crystal; system; theory; remark; result
hydroxylated rutile SnO2(110) with 4.7 terminal OH and 4.7 bridging OH per nm²; reaction O-H* + In(NMe2)3 → O-In(NMe2)2* + HNMe2 (first ligand exchange), lateral cell area of 1.29 nm²; RPBE//r²SCAN+rVV10; "not checked against measurements; sensitive to the slab's thickness"; "E(separated products) − E(separated reactants) -0.25 eV; reaction energy ΔE, separated reactants → adsorbed products (before desorption) -0.98 eV; energy of desorption of the gaseous product 0.73 eV"
SiFI3 on Si-terminated RhSi(011) in the MnP structure, indexed with b < a < c; -; optB88-vdW//rev-vdW-DF2; "the same calculation in rev-vdW-DF2 missed its lab check on binding energies; some starts fell apart, so it may be short-lived"; "adsorption Gibbs free energy ΔG_ads(T, p) at T = 200 °C and p = 10 Pa, harmonic approximation 0.36 eV; adsorption Gibbs free energy ΔG_ads(T, p) at T = 300 °C and p = 10 Pa, harmonic approximation 0.62 eV; adsorption Gibbs free energy ΔG_ads(T, p) at T = 400 °C and p = 10 Pa, harmonic approximation 0.88 eV"
thermal ALD of CoSi on Co/Si-terminated CoSi(100) from Co(CH2CHCH2)(CO)3, then SiH3N(CH3)2; doses: 10 Pa for 2 s then 100 Pa for 10 s, with 5 s purges; a mean-field microkinetic model on r²SCAN+rVV10//rev-vdW-DF2 (worse than guessing on published processes); "this model missed its lab check; growth from the precursor alone may be false; the model has no sink for the precursor's carbon, so any that stays limits growth; the slab's lower magnetic state isn't used; no growth of CoSi, with solid C favoured; that may be false, as this functional puts deposition too far uphill; not yet steady"; "net Co GPC at 100 °C 0.00 atoms/nm²; net Si GPC at 100 °C 0.00 atoms/nm²"
ZrO2:Ni (6.25 cat%) in the monoclinic P21/c phase with compensating V_O on 3.12% of sites; zero stress, one Zr30Ni2O62 special quasirandom structure (SQS); r²SCAN+rVV10; -; "monoclinic cell angle 99.4 degrees; average volume per cation 34.94 Å^3; overall spin moment of the cell obtained from a parallel-spin initial guess 4 μ_B"
bare (100) face of TiN; hydridodimethylaluminium adsorbed, lateral cell area 1.16 nm², under 10 Pa of gas; transition-state theory on r²SCAN+rVV10; not checked against measurements; log10 of the equilibrium fractional coverage by the intact molecule at 250 °C, ignoring reactions 0.0
Mo(110)-(2×1) with 0.5 ML of O in threefold hollow sites; "O atom (in C2H5O; bonded to C, and to 3 Mo of the surface) of reacted Si(OEt)4 (split into C6H15O3Si (on Mo and O) and C2H5O (on Mo)), θ = 0.89 nm⁻²"; r²SCAN ΔSCF on r²SCAN+rVV10 geometries; "its lab check passed, but had no case like this; other products may be lower"; O 1s core-electron binding energy (CEBE) from EF on a scale anchored to one measured line 531.90 eV
GaN:Si (P63mc, [Si] = 2.7×10²¹ cm⁻³, 6.25% of N sites); neutral dopants arranged periodically, fixed undoped r2SCAN cell, without spin-orbit interaction; TASK on r²SCAN geometries; not checked against measurements; "magnetic moment per impurity atom 0.56 μ_B; local magnetization on Si 0.13 μ_B; magnetic moment on the atoms neighboring Si 0.10 μ_B"
H atom transfer from adsorbed N(CH3)3 to the Al-terminated Al3Ti(110) surface, leaving CH3N(CH2)CH3*; -; harmonic transition-state theory on RPBE//rev-vdW-DF2; a lower minimum than the products' lies just after the saddle; base-10 logarithm of the per-site reverse rate constant in s⁻¹ at 300 °C and unit coverages 2.9
gas-phase dissociation MoMeF3 → MoF3 + CH3; -; ωB97M-V//ωB97X-D3(BJ); not checked against measurements; energy required to break the bond at T = 0 K 2.25 eV
(101) surface of α-cristobalite SiO2 with 4.9 Q³ silanols/nm²; band of the symmetric Mo-Cl stretch of Cl bonded to Mo (one mode per cell) at the reacting site before the step O-MoCl4* + NH3 → O-MoCl3(NH2)* + HCl (earlier: MoCl5 binds at O-H and loses Cl as HCl), A_cell = 1.6 nm²; PBEsol; such values missed their lab check in r2SCAN+rVV10; ν̃_harm 404 cm^-1
gas-phase reaction Zr(OMe)3(OiPr) → Zr(OMe)2(OiPr) + OMe; -; CCSD(T)//PBE0-D3(BJ); not checked against measurements; DH_298 (bond dissociation enthalpy) 472.7 kJ mol⁻¹
initially bare Si(111), with adatoms and rest atoms (2×2), after adsorbing 1.3 H per nm²; reaction 1/2 H2(g) → H(surface), 1.53 nm² cell; RPBE//r²SCAN+rVV10; r2SCAN+rVV10 missed its lab check on metals; mean ΔE_rxn from zero up to this coverage -0.74 eV
reaction RuCp2(g) + AlH3(N(CH3)3)(g) → RuAl(s) + 2 CpH(g) + N(CH3)3(g) + 1/2 H2(g); -; r²SCAN+rVV10//rev-vdW-DF2; this method missed its lab check, putting depositions too far uphill; "ΔEel for the reaction -1.20 eV; ΔG_rxn (200 °C, each gas at 1 bar) -2.27 eV; ΔG_rxn (300 °C, each gas at 1 bar) -2.50 eV; ΔG_rxn (400 °C, each gas at 1 bar) -2.73 eV"
amorphous oxide of In and Zn in the atomic ratio 2:1; "O atom (bonded to 4 In; 2.82 Å from the defect) at interstitial H (charge +1; as a hydroxyl; nearest metals Zn at 2.4 Å, In at 2.7 Å, In at 2.7 Å, Zn at 2.8 Å and In at 2.9 Å)"; LAK on r²SCAN geometries; "such values missed their lab check; a learned potential made the glass; includes a lasting rearrangement of the glass"; ¹⁷O NMR quadrupolar coupling parameter C_Q 2.07 MHz
amorphous Ta2O5 with 4.7 OH/nm²; "reaction [C2H5O]* + MoO2Cl2 → Cl* + [C2H5O]MoO2Cl at a full inhibitor layer of ethanol (bound by EtOH + OH* → C2H5O* + H2O; 4.7 per nm²), less one molecule per cell,, lateral cell area 1.27 nm², under 10 Pa of gas"; transition-state theory on optB88-vdW//r²SCAN+rVV10; "not checked against measurements; in the adsorbed product the ligand only bridges to the surface; no saddle was found; one patch of a glass that a learned potential made; the products lie above the transition state; the slab has a lower form; with estimated vibrations"; "log10 of the net rate per site in s⁻¹ at 250 °C, ignoring competing reactions 3.6; log10 of the net rate per site in s⁻¹ at 400 °C, ignoring competing reactions 3.7; log10 of the net rate per site in s⁻¹ at 550 °C, ignoring competing reactions 3.4"
a-In–Ga–Zn–O with cation ratio In:Ga:Zn = 5:1:6; "In atom (neighbours O at 2.11, 2.12, 2.14 and 2.19 Å; nearest metal Zn at 3.08 Å; 1.71 Å from the defect) with the most spin in its sphere at an O vacancy (charge +1; the missing O was bonded to 4 In; nearest metals In at 1.7 Å, In at 2.2 Å, In at 2.3 Å, In at 2.4 Å and Zn at 3.7 Å)"; r²SCAN; "a learned potential made the glass; it may ionize in a larger cell; this form is never the stable one in HSE06"; "integrated s spin density within the atom's PAW sphere 0.070 electrons; α minus β p-electron population in the atom's PAW sphere 0.040 electrons; local d spin magnetization in the PAW sphere 0.004 electrons"